DFT results

| crystal | symmetry | system | method | result | measured |
|---|---|---|---|---|---|
| C15 CaPd2 | Fd-3m | at 12 GPa | r2SCAN | a-axis lattice constant 7.449 Å; crystal density 8.130 g/cm3; average nearest-neighbour interatomic distance 2.785 Å; minimum first-shell distance around Pd 2.633 Å; maximum first-shell bond length around palladium 2.633 Å; ΔV/V0 -8.772 % | CaPd2 (C15 Cu2Mg type, Fd-3m) at ambient pressure: a = 7.665 Å |
| PdNi | P-3m1 | - | TPSS | magnetic moment per atom 0.50 μ_B/atom | - |